Calculated properties

r2SCAN+rVV10 gives CCoLu (space group No. 131) a maximum local moment m_max of 1.40 μ_B, a μ_0M_s of 0.05 T, a magnitude of the spin polarization at the Fermi level of 41 % and an E(lowest non-FM order) − E(FM) of -44 meV per magnetic atom.